HSE06 run on rhombohedral Hf2ZnN (R-3m) finished: electronic density of states near the Fermi level (within about 0.2 eV) = 0.295 states/eV per atom, average Fermi velocity = 5.616 10⁵ m/s, modulus of rigidity (Hill average) = 96.28 GPa, polycrystalline Young's modulus (Hill) = 237.4 GPa, elastic stiffness constant C11 = 313.6 GPa, elastic stiffness constant C12 = 66.64 GPa
WC run on orthorhombic Sr2BeAs2 (Cmc21) finished: electronic density of states near the Fermi level (within about 0.4 eV) = 0.092 states/eV per atom
r²SCAN run on quaternary Heusler CrFeCoGa (F-43m) (remark: doubtful: the cells may be in different spin or electronic states, so their differences needn't come from the stated change) finished: electronic density of states near the Fermi level (within about 0.2 eV) = 1.115 states/eV per atom, average Fermi velocity = 2.095 10⁵ m/s, spin polarization P close to the Fermi level = -11.47 %, max. atomic spin moment ms = 2.198 Bohr magnetons
r²SCAN run on trigonal Na6OS2 (P-3m1) (remark: without LO-TO splitting) finished: ω_max(Γ) = 414 cm-1